DFT results

CsAgAu2Se2 [No. 12], C2/m order with 33% unlike pairs
functional: DFT-HSE06
energy relative to the C2/m order with 67% unlike pairs: 9.379 meV/atom